Calculated properties

PBE predicts that the (100) surface plane of FeB-type TiSi (Pnma) (9.8 Å film) has a density of states within about 0.2 eV of the Fermi level of 0.577 states/eV per atom.
HSE06+D4 gives the (11-20) surface of 15R-ZnS (R3m) (7.6 Å film) an electron affinity of 3.02 eV. In experiments on ZnS (zincblende, F-43m), the electron affinity is 3.9 eV.
MACE-MPA-0 (machine-learned potential) predicts that Hf2ZrGeSi2N8 (C2) has a formation energy of -1.06 eV per atom.
PBE gives the (11-20) surface plane of FeMo2 (P-3m1) (10.9 Å film) a magnetic moment of 0.80 μB per atom.
SevenNet-l3i5 (machine-learned potential) predicts that the Ga_{Si} defect (site 3 of 10) in Ge2Si5 (R3m) (1 in 30) has a substitution energy of 0.16 eV.
r²SCAN gives YSc2N3 (P4/mmm) a calculated widest gap near the Fermi level of 0.374 eV and a calculated gap between filled and empty levels of 0.374 eV.
HSE06@PBE gives 3R-WS2 (R3m) a calculated smallest direct gap of 2.452 eV. Experiment gives WS2 (R3m) a smallest direct gap of 2.06 eV (3R, 77 K, A exciton transition energy, exciton binding not added).
r²SCAN gives ordered Ge0.5Si0.5O2 (Cmmm) a calculated smallest direct gap of 3.337 eV.
PBE+D3(BJ) predicts that ZnCd3Cl6Br2 (P3m1) has a density of 4.276 g/cm³, a mean distance to the nearest neighbour of 2.638 Å, a lattice constant a of 3.816 Å, a lattice constant c of 23.87 Å, a mean distance from Cd to its 6 nearest neighbours of 2.665 Å and a mean distance from Zn to its 6 nearest neighbours of 2.593 Å.
r²SCAN predicts that NbP (I4_1md) (remark: doubtful: it includes the strain energy of another functional's geometry) has a formation energy of -1.11 eV per atom.
PBEsol predicts that a neutral Cu interstitial in PbSi5C6 (P3m1) (36-atom cell, from the pure elements) has a formation energy of 4.39 eV.
LDA gives ordered W0.5Mo0.5Te2 (Pmn2_1) (remark: doubtful: it includes the strain energy of another functional's geometry) a formation energy of -0.20 eV per atom.
PBEsol+D3(BJ) predicts that the (010) surface of GaAlAs2 (Pmc21) (6.9 Å film) has a calculated band gap of 1.31 eV.
PBE predicts that the C_{i}^0 defect in WRuIr2O8 (Cmmm) (24-atom cell) has a density of states within about 0.4 eV of the Fermi level of 0.313 states/eV per atom.
r²SCAN predicts that the (0001) surface of hexagonal-diamond Ge (P63/mmc) (16.5 Å film, hydrogen-capped) has an ionization energy of 4.26 eV.
PBEsol predicts that a neutral O vacancy (site 4 of 4) in HfZr2TiO8 (Cmm2) (24-atom cell) has a mean outward shift of the defect site's first shell of neighbours of 0.119 Å and a largest shift of a host atom of 0.149 Å.